Calculated properties

Pm-3m VIr3(100) on P4/mmm TiAl(001) was studied in r2SCAN+rVV10, where its separation work equals 7.21 J m-2, its shortest interfacial contact distance equals 2.71 Å and its work function of VIr3 minus that of TiAl equals 0.520 eV.
tetragonal zirconium trialuminide (001)/hexagonal beryllium oxide (10-10) was studied in r2SCAN+rVV10 (remark: this method failed a lab check: work of separation), where its separation work equals 0.788 J m-2.
F-43m TiNiSn(110) on Imma Zn2SnO4(010) [spinel (110)] was studied in r2SCAN+rVV10, where its separation work equals 3.35 J m-2, its shortest interfacial contact distance equals 1.82 Å and its interface dipole equals 0.182 eV.
tetragonal strontium hydride bromide (001)/cubic strontium titanate (100) was studied in r2SCAN+rVV10, where its separation work equals 0.308 J m-2, its shortest interfacial contact distance equals 2.97 Å and its interface dipole equals -0.0150 eV.
Within r2SCAN+rVV10, cubic HoAuSn(110)/tetragonal tin dioxide (110), lattice match 2 is found to have a separation work of 2.37 J m-2, a shortest interfacial contact distance of 2.20 Å and an interface dipole of -1.47 eV.
tetragonal tin(100)/cubic MgAu(110) was studied in r2SCAN+rVV10, where its separation work equals 1.27 J m-2, its shortest interfacial contact distance equals 2.84 Å and its work function of Sn minus that of MgAu equals -0.0418 eV.
trigonal Zr5Te6(10-11)/hexagonal SrPd5(10-10) was studied in r2SCAN+rVV10, where its separation work equals 2.59 J m-2, its shortest interfacial contact distance equals 2.50 Å and its work function of Zr5Te6 minus that of SrPd5 equals -1.23 eV.
Within r2SCAN+rVV10, trigonal zirconium disulfide (0001)/hexagonal yttrium indium oxide (11-20) is found to have a separation work of 0.375 J m-2, a shortest interfacial contact distance of 2.72 Å and an interface dipole of -0.220 eV.